Formula; Symmetry; System; Method; Remark; Result; expt.
C₄H₁₀Cl₂N₆O₄Zn; #14; -; r2SCAN; -; "softest optical mode frequency at q = 0 (negative if unstable) 34.98 cm-1; mean high-frequency relative permittivity 2.664; zero-frequency electronic refractive index (directional average) 1.632"; -
ordered Hf₀.₇₅Zr₀.₂₅S₂; #12; -; vdW-DF-cx; doubtful: it includes the strain energy of another functional's geometry; energy per atom referenced to the R-3m atomic arrangement -0.076 meV atom⁻¹; -
HfZnLaAs₃; #11; -; HSE06; -; density of states within about 0.4 eV of the Fermi energy 0.084 states/eV per atom; -
V₂CAs₂; #166; (0001) plane strained biaxially by +1.5%; LDA; -; density of states within about 0.2 eV of the Fermi energy 0.647 states/eV per atom; -
CuGe; P213; -; r2SCAN; -; average volume per atom 15 Å^3/atom; -
Y3Ni2Ag3; P-62m; +1% biaxial strain in the (0001) plane; r2SCAN; -; average volume per atom 20 Å^3/atom; -
Ti₂HfC₂; #156; P = 2.5 GPa; PET-OMat-S (machine-learned potential); -; average volume per atom 13 Å^3/atom; -
CH₇P₇Se₄; #7; -; HSE06+D3(BJ); -; conduction-band effective mass 1.71 m₀; -
C₂H₆Zn; #14; -; LDA; doubtful: it includes the strain energy of another functional's geometry; ΔHf 0.0 eV per atom; -
SnFe₂Zr; #225; -; r2SCAN; doubtful: a missing or small moment may come from starting with too little spin, or none; ΔHf 0.0 eV per atom; -
ordered ZnS₀.₆Se₀.₄; #160; uniaxially strained by -2.25% along [0001]; r²SCANh; -; computed minimum direct band gap 2.782 eV; -
ordered Hf₀.₈Ti₀.₂C; #166; -; vdW-DF3-opt1; -; ΔHf -1.0 eV per atom; -
InHf₄C₂Sb; #187; -; rMS-RPBEl; -; ΔHf -0.8 eV per atom; -
AlAgSiO₄; #82; -; MACE-MPA-0 (machine-learned potential); -; ΔHf -2.4 eV per atom; -
ordered PbSn₀.₅Si₀.₅P₂; #82; -; PBEsol; doubtful: the gap is so narrow that the bands may be inverted; harmonic average of the effective mass of holes over crystal directions 0.531 m₀; -
Heusler MnCo2Si; Fm-3m; -; PBEsol+SOC; -; "density of states within about 0.2 eV of the Fermi energy 0.299 states/eV per atom; maximum local spin moment 2.934 μ_B; maximum on-site orbital magnetic moment (absolute value) 0.027 μ_B"; ordered moment = 3.57 μB (Heusler, for Mn)
Ti5VAlC3; R3m; +1% uniaxial strain along [0001]; BEEF-vdW; -; "density of states within about 0.2 eV of the Fermi energy 0.607 states/eV per atom; spin polarization near the Fermi level 15.19 %; maximum local spin moment 0.395 μ_B"; -
Li₈AuCu; #88; (001) biaxial strain, ε∥ = +1%, ε⊥ = 0; HSE12s; -; density of states within about 0.4 eV of the Fermi energy 0.339 states/eV per atom; -
FeLuSi; #129; -; r2SCAN; -; "density of states within about 0.2 eV of the Fermi energy 0.675 states/eV per atom; G_Hill 71.83 GPa; VRH Young's modulus 179.0 GPa; Voigt-Reuss-Hill Poisson ratio ν_VRH 0.246; longitudinal acoustic velocity (polycrystalline average) 4.953 km/s; aggregate shear-wave velocity VS 2.875 km/s"; -
InLaSr₂Te₄; #10; -; PBEsol+D3; -; ΔHf -1.4 eV per atom; -
GaCu₂Ba; #166; -; PBEsol; -; average volume per atom 22 Å^3/atom; -
InZnCuSe₃; #8; -; WC; doubtful: it includes the strain energy of another functional's geometry; ΔHf -0.5 eV per atom; -
Ga₂ZnAu; #63; using the CuZnGa₂ cell parameters; r2SCAN; -; "mean nearest-neighbour (NN) spacing 2.433 Å; average of the 9 shortest interatomic distances from the Au site 2.565 Å"; -
ordered LaCd₀.₅Zn₀.₅AsO; #115; -; BEEF-vdW; -; "G_Hill 31.66 GPa; VRH Young's modulus 81.34 GPa; elastic stiffness constant C11 140.7 GPa; elastic stiffness constant C12 37.04 GPa; elastic stiffness constant C13 36.56 GPa"; -